crystal & symmetry & method & intensity reflection coefficient at 450 nm [%] & intensity reflection coefficient at 550 nm [%] & intensity reflection coefficient at 633 nm [%] & intensity reflection coefficient at 650 nm [%] \\
\hline
monoclinic Al2GaMg6 & C2/c & r2SCAN meta-GGA & 85 & 85 & 84 & 84 \\
orthorhombic AuGe3Y2 & Fmmm & r2SCAN meta-GGA & 50 & 57 & 54 & 54 \\
tetragonal N3YZr2 & I4/mmm & r2SCAN meta-GGA & 9 & 78 & 87 & 88 \\
Ba2Cu5Zn5 & Pmmm & r2SCAN meta-GGA & 58 & 61 & 71 & 72 \\